Hf4SiC2P [P-6m2] was studied in HSE (remark: doubtful: it includes the strain energy of another functional's geometry), where its formation energy from the elements equals -1.04 eV atom⁻¹.
Within GGA-PBEsol, InAl3N3As [R3m] (biaxial ε_∥ = +0.75%, (0001) plane) is found to have a calculated band gap of 0.00 eV.